First-principles data

O6 Pt1 Sr1 Te1 (P312), Sr_i^0 center, 27-atom cell
functional: HISS
computed maximum bandgap in the neighbourhood of the Fermi energy: 3.452 eV
computed electronic gap between occupied and empty levels: 3.452 eV

Ni1 Ti3 (Cmcm), (0 0 1) face, 8.2 Å film
functional: HSE06
remark: doubtful: it includes the strain energy of another functional's geometry
surface energy: 2.21 J/m2

Rh1 Ti3 Zn2 (P4mm), Li_Zn center (next to 1 Rh, 9 Ti and 4 Zn), 1 in 8
functional: r2SCAN
density of electronic states g(E) within roughly 0.4 eV on either side of the Fermi level: 0.695 states/eV per atom

As1 Br1 S1 (P2_1/m)
functional: BEEF-vdW
cell volume per atom: 28.4 A^3/atom

Ge1 Ni1 Y2 (P2_1/m), (0 1 0) face, 6.1 Å film
functional: PBEsol
surface energy: 1.44 J/m2

Ge1 La2 Ni1 O6 (C2/m), Al_Ge center, 1 in 4
functional: r2SCAN
remark: not the ground state
total magnetization of the cell: 7 μB
highest spin moment of any atom: 1.603 μB

As1 Ba2 Na3 Sb2 Sr1 (Amm2)
functional: PBEsol
computed electronic band gap: 0.79 eV

Cu3 Pt1 (Pm-3m)
functional: BEEF-vdW
density of electronic states g(E) within roughly 0.4 eV on either side of the Fermi level: 0.439 states/eV per atom

Sb1 Si1 Te2 Y4 (P2/m), P_Te center (site 2 of 2), 25% P
functional: r2SCAN
density of electronic states g(E) within roughly 0.4 eV on either side of the Fermi level: 0.200 states/eV per atom

Pt3Ag5 (P4/mmm), (110) surface, 4.0 Å film
functional: BLYP
remark: doubtful
density of electronic states g(E) within roughly 0.2 eV on either side of the Fermi level: 0.964 states/eV per atom

Ba1 P2 Pt2 (I4/mmm)
functional: AM05
density of electronic states g(E) within roughly 0.4 eV on either side of the Fermi level: 0.446 states/eV per atom

Cl1 Cu1 Se2 (P2_1/c), sheet, 1 layer
functional: r2SCAN+D3(BJ)
IP: 5.67 eV

Al2 Ca2 Se5 (P-3m1), Zn_Al center, 1 in 8
functional: HSE06+D3(BJ)
remark: doubtful
total magnetization of the cell: 0.000 μB
highest spin moment of any atom: 0.000 μB

YGe (I41/amd), (001) surface, 5.3 Å film
functional: r2SCAN
mean nearest-neighbor separation: 2.931 angstrom
distance between the top and bottom atomic planes of the slab: 2.790 angstrom
min. internuclear distance: 2.931 angstrom

Cr1 Ga1 Ir1 Ru1, (110) film, about 10 Å thick, with Mo for the outermost Cr
functional: HSE06
computed electronic band gap: 0.00 eV

Au2 Cu2 Sn1 (P4/mbm), (1 0 0) face, 10.4 Å film
functional: PBEsol
density of electronic states g(E) within roughly 0.2 eV on either side of the Fermi level: 0.307 states/eV per atom

Al3 Co1 La3 Si2 (P-62m)
functional: HSE06
computed electronic band gap: 0.00 eV

trirutile-type MgTa2O6, Au_Mg center, 1 in 4
functional: PBEsol
remark: doubtful
total magnetization of the cell: 0.500 μB
highest spin moment of any atom: 0.239 μB

Ag1 In2 Sn2 (I4mm)
functional: PET-OMat-S (machine-learned potential)
elastic stiffness constant C11: 66.60 GPa
elastic stiffness constant C12: 25.68 GPa
elastic stiffness constant C13: 40.42 GPa
elastic stiffness constant C33: 51.43 GPa
elastic stiffness constant C44: 0.29 GPa

Na2AuCoO4 (Amm2)
functional: HISS
remark: not the ground state
magnetization M: 0.25 μB/atom

Fr3Bi, (110) film, about 10 Å thick, with Na for the outermost Fr
functional: PBEsol
work function φ: 2.86 eV

Al1 Na1 O6 Pb2 (R3), Li_Na center, 1 in 4
functional: r2SCAN
unit-cell edge length a: 5.377 angstrom
lattice constant c: 14.42 angstrom
mean distance between the dopant and its 6 nearest neighbours: 2.287 angstrom
relative change in volume per atom: -1.393 %

Ga8 Se5 Te3 (Pm), Cu_i^0 center, 32-atom cell
functional: TM
computed maximum bandgap in the neighbourhood of the Fermi energy: 0.638 eV
computed electronic gap between occupied and empty levels: 0.000 eV

Ni2PdCd4 (I4/mmm)
functional: SOGGA
density of electronic states g(E) within roughly 0.4 eV on either side of the Fermi level: 0.431 states/eV per atom

Bi2Se2Te (Immm)
functional: HSE06
E_f: -0.26 eV per atom
experiment: Bi2Se2Te (R-3m): formation enthalpy = -128 kJ/mol, or -0.265 eV/atom

Al2 Ga3 N3 P2 (R3m), (11-20) face, 5.1 Å film
functional: r2SCAN
IP: 5.30 eV

As1 Sb1 Se2 Y4 (P2/m), Sn_Sb center, 1 in 4
functional: r2SCAN+SOC
remark: doubtful: it includes the strain energy of another functional's geometry
substitution energy E_sub: 0.89 eV

B11 TiAg, (1 0 1) face, 13.5 Å film
functional: HSE06
remark: doubtful
density of electronic states g(E) within roughly 0.2 eV on either side of the Fermi level: 0.424 states/eV per atom

Mo3 Nb2 W6 (C2/m), (1 1 0) face, 8.8 Å film
functional: r2SCAN
density of electronic states g(E) within roughly 0.2 eV on either side of the Fermi level: 0.776 states/eV per atom

Pd3Nb6S16Br2 (P1), far pair
functional: PET-OMat-S (machine-learned potential)
remark: doubtful: it includes the strain energy of another functional's geometry
pair interaction energy E_int (negative values indicate attraction): -0.098 eV

S1 Ta2, Cl_S center in a sheet, 1 in 8
functional: r2SCAN+SOC
computed electronic gap between occupied and empty levels: 0.000 eV

α-Ta5Si3 (I4/mcm)
functional: r2SCAN
unit-cell edge length a: 6.527 angstrom
lattice constant c: 11.86 angstrom
experiment: a = 9.88 Å (T1, tetragonal)